Calculated properties

TiNi₂Ir [P4/mmm, no. 123]; DFT (r2SCAN); average spin moment per Ni atom including induced moments: 0.31 Bohr magnetons